Calculated properties

[optB86b-vdW] rhombohedral lanthanum iron oxide, AFM, alternating (0001) planes: calculated minimum direct band gap = 0.463 eV
[HSE06@PBE] diniobium pentoxide (space group P21/m), under uniaxial strain of +2.4% in the [100] direction: calculated minimum direct band gap = 4.731 eV; vs lab value: unstrained Nb2O5 (orthorhombic, Pbam): band gap = 3.5 eV
[DFT-PBEsol] ordered LaI1.5Br1.5 (space group P-6): calculated minimum direct band gap = 2.604 eV
[DFT-PBE] Y4Sc2AlInN8 (space group Pm): calculated minimum direct band gap = 0.682 eV
[mBJ] ordered Zr0.75Hf0.25O2 (space group P-4m2), -1% biaxial strain parallel to (001): calculated minimum direct band gap = 5.236 eV
[HSE06@PBE] hexagonal lanthanum sesquioxide, +1.6% biaxial strain parallel to (0001): calculated minimum direct band gap = 5.881 eV; vs lab value: La2O3 (C-form, Ia-3): optical gap = 5.6 eV (film, onset of strong absorption, UV absorption edge)
[DFT-r2SCAN] Al4As3Sb (space group Amm2): calculated minimum direct band gap = 1.198 eV
[DFT-HSE06] Sr2ZrTiO6 (space group I4/m): calculated minimum direct band gap = 4.166 eV